First-principles data

Task: estimate the ωB97X-D3(BJ) result for the gas-phase reaction Mo(CO)5 + Si(NH2)4 → MoH(NHSi(NH2)3)(CO)5 (second reactant: a molecular model of an amino group; surface modeled: silicon nitride).
Answer: Hirshfeld atomic charge on molybdenum in reactant 1 0.27 e, bond distance d(H–N) (reactant 2, reacting bond) 1.01 Å and Mayer bond order (MBO) of the reactive H–N bond in the second reactant 0.95